formula  space group  system  functional  result
monoclinic Cu₅Sn₂Te₇  C2  (201̄) surface  RPBE  specific surface energy 0.20 J m-2
ternesite (Ca₅O₁₂SSi₂)  -  -  r²SCAN+U ΔSCF, scaled to measurement  estimated E_abs (Ce³⁺, lowest 4f→5d) 3.62 eV
orthorhombic Ge₂SrZn  Cmcm  -  r²SCAN+rVV10  total magnetic moment per atom 0.00 μB per atom
HgZn3Te4  I-42m  -  r²SCAN+rVV10  bulk modulus B0 50 GPa
Ni9Pt2Sb  P-3m1  -  r2SCAN  maximum atomic magnetic moment μ_max 0.69 Bohr magnetons; μ0M 0.49 T; absolute value of the spin polarization at EF 64 %; E(lowest non-FM order) − E(FM) 34 meV per magnetic atom
kappa-AlCCo₃  Pm3̄m  (110) surface  r2SCAN  specific surface energy 2.51 J m-2
LuCu2Ga  P63/mmc  (10-16) surface  r2SCAN  work function φ 3.56 eV
monoclinic IrO₆Sr₃  P2₁/c  -  HSE06  calculated energy gap 1.95 eV
trigonal Ga₂STe  P3m1  -  rev-vdW-DF2  volume 31.7 Å3/atom
In17Al6O33(BO3)  P1  -  r2SCAN  density ρ 6.38 g cm⁻³; energy relative to the most stable decomposition products 86 meV atom⁻¹; crystal binding energy relative to isolated atoms 5.00 eV per atom
tetragonal Cu₃Zr₄  I4/mmm  (103) surface  r2SCAN  specific surface energy 1.92 J m-2
tetragonal IrPr₂RuSi₂  P4̄m2  -  r2SCAN  heat of formation -0.94 eV per atom
cubic GaPtSn  F4̄3m  -  r2SCAN  density ρ 10.62 g cm⁻³; energy relative to the most stable decomposition products -6 meV atom⁻¹; crystal binding energy relative to isolated atoms 4.47 eV per atom; density of states at the Fermi level 0.30 per eV per atom
Sr4Pt3Cu  Pmm2  -  r²SCAN+rVV10  heat of formation -0.67 eV per atom
tetragonal Ag₉Ga₂Sr  I4₁/amd  (101) surface  r2SCAN  specific surface energy 0.90 J m-2
tetragonal Pt₄Rh  I4/m  -  r2SCAN  heat of formation -0.02 eV per atom